First-principles data

Ni6SnV (P4/mmm, No. 123)
functional: DFT-PBEsol
remark: without LO-TO splitting
highest phonon wavenumber at q = 0 (without LO–TO splitting): 294 cm⁻¹

Br2ClInSr (P21/m, No. 11)
functional: HSE12s
calculated minimum direct band gap: 3.658 eV